Computed values

## gaseous GaH2(OEt)⁻, doublet, anion of: ethoxodihydridogallium
ωB97X-D3(BJ) results
stockholder (Hirshfeld) charge on Ga: -0.09 e
Hirshfeld net atomic charge of each hydrogen atom bonded only to the central gallium atom: -0.21 e
Hirshfeld charge on the ethoxy ligand: -0.49 e
Hirshfeld spin population on the Ga atom: 0.78
minimum spin population (Hirshfeld) of a terminal hydrogen atom bound to the central gallium: 0.06
maximum integrated Hirshfeld spin density on one terminal H atom directly bound to the central Ga: 0.07

## non-crystalline Ga2O3, O atom (neighbours Ga at 1.83 Å (which has 4 O), Ga at 1.92 Å (5 O), Ga at 1.99 Å (3 O); 3.23 Å from the defect) at an O vacancy (charge 0; the missing O was bonded to 3 Ga; nearest metals Ga at 1.6 Å, Ga at 1.6 Å, Ga at 3.0 Å, Ga at 3.1 Å and Ga at 3.8 Å)
r²SCAN with half a core hole results
remark: such values missed their lab check; a learned potential made the glass
change in oxygen K-edge X-ray absorption onset energy from that of the same atom without the defect: -0.72 eV
E_centroid(with defect) − E_centroid(without defect) for the same atom's O K-edge absorption: -0.08 eV

## a free-standing (111) film of 5 cation layers cut from polar orthorhombic (Pca21) HfO2, polar axis c, with 1 × (F⁻ added on the positive face and O replaced by F on the negative face) per 45 Å² cell
r²SCAN+rVV10 results
remark: the same calculation in HSE06 missed its lab check; the k-mesh can miss a band edge
IE from the bulk valence band edge (P⁺ face): 7.94 eV
bulk-referenced IP on the negative side of the polarization: 7.28 eV

## CH3C(O)2CHC(CH3)O(ads) → CH3C(O)2CHC(CH2)O(ads) + H(ads) on the Mo(110) surface
r²SCAN+rVV10//rev-vdW-DF2 results
remark: the same calculation in rev-vdW-DF2 missed its lab check
forward activation barrier from the adsorbed reactant: 0.43 eV

## Br2 adsorbed on bare Rh(111), coverage 1.01 per nm², reacted: split into 2 × Br (on Rh), 1 Br-Br bond opened
RPBE results
shortest Br(adsorbate)-Rh(surface) bond length: 2.57 Å

## an isolated pair of neutral N and Sr atoms, lowest electronic state found, head-on collision, by centre-of-mass energy
scalar-relativistic CCSD(T) results
remark: not checked against measurements; less sure, as one determinant describes the pair poorly
turning-point distance for a collision energy of 30 eV: 1.069 Å

## a-Si3N4 with 4.3 NH2/nm² and 4.3 NH/nm², reaction [C5HF6O2]* + HfCl4 → Cl* + [C5HF6O2]HfCl3 at a full inhibitor layer of hexafluoroacetylacetone (enol) (bound by Hhfac + NH2* → C5HO2F6* + NH3; 1.7 per nm²), less one molecule per cell,, 1.16 nm² cell, gas at 10 Pa
transition-state theory on ωB97M-V//r²SCAN+rVV10 results
remark: not checked against measurements; from a constrained structure, not a true saddle; its edge-sharing tetrahedra may be unusually reactive; one patch of a glass that a learned potential made; other bonds change too; the slab has a lower form; with estimated vibrations
log10 of the surface reaction rate constant relative to the adsorbed state, k in s⁻¹, T = 250 °C: -8.5

## a-Al2O3 (7.2 F/nm²), surface F atom (bonded to 2 Al; 1.5 Å below the adsorbate-free surface's top heavy atom) beside reacted NF3 (split into NO (with O from the slab, with no bond to the surface) and 3 × F (on Al)), coverage 0.90 per nm²
PBEsol ΔSCF on r²SCAN+rVV10 geometries results
remark: its lab check passed, but had no case like this; one small patch, and a learned potential made the glass; the surface is metastable, as it has a lower form; other products may be lower
BE(F 1s) relative to E_vac of the surface prior to adsorption (single-line experimental calibration): 692.13 eV

## B4C [Cm], F_i defect
r²SCAN with HSE06 band edges results
remark: a lower state may be missing; the host's gap may be too narrow
(-1/+1) thermodynamic transition level above the valence band edge: 2.96 eV
(-1/+1) thermodynamic transition level below the conduction band edge: 0.83 eV

## a-InGaZnO (In:Ga:Zn = 1:2:1), random atom, defect-free
LAK ΔSCF on r²SCAN geometries results
remark: not checked against measurements; a learned potential made the glass
In 3d chemical shift with respect to the average In 3d binding energy in the defect-free film, highest of 8 sites: 0.62 eV
1σ width of the In 3d core-level shift (CLS) distribution for 8 sites: 0.37 eV
mean shift in In 3d core-electron binding energy (ΔCEBE) across the 5 sites whose first coordination shell is 5 O, measured from the In average in the defect-free film: 0.25 eV
mean shift in In 3d core-electron binding energy (ΔCEBE) across the 3 sites whose first coordination shell is 6 O, measured from the In average in the defect-free film: -0.27 eV
site-averaged O 1s CLS (32 sites, site BE minus mean O BE in the defect-free film): 0.06 eV
O 1s core-level shift (CLS) from the mean O 1s BE of the defect-free film, minimum across 32 sites: -0.84 eV

## Al(CH3)2Cl2 + Ti(CH3)Cl2 → Ti(CH3)2Cl2 + Al(CH3)Cl2 reaction with all species adsorbed on Al-terminated Al3Ti(110)
RPBE//rev-vdW-DF2 results
remark: close to its periodic image, so may depend on the cell's size; only an estimate, as no saddle converged
transition-state energy relative to the separately adsorbed reactants: 1.10 eV

## Mo single atom + V_S(top) in free-standing 1H-NbS2 monolayer, where it lands from above, in a periodic sheet of 47 atoms
rev-vdW-DF2 results
work function on the side with the atom: 5.80 eV